r²SCAN+rVV10 predicts that Hf<sub>3</sub>N<sub>2</sub>O<sub>3</sub> (space group #63) has a volume of 13.9 Å³ per atom.